Calculated properties

r²SCAN+rVV10 run on rhombohedral Cd3Sn2SeTe4 in #160 (remark: doubtful: it includes the strain energy of another functional's geometry) finished: formation energy = -0.4 eV/atom
BLYP+D3(BJ) run on Li4Sr4Bi3Sb in I4mm, +1.5% uniaxial strain along [100], other dimensions held (remark: doubtful) finished: electron effective mass = 0.50 m_e
PBEsol run on orthorhombic strontium molybdate(IV) in #74, (001) biaxial strain, ε_∥ = +1.6%, ε_⊥ = 0 finished: theoretical band gap = 0.0 eV
HSE06 run on rhombohedral KBiSn2O6 in #146 finished: theoretical smallest direct gap = 3.863 eV, median energy of the optical transitions = 8.925 eV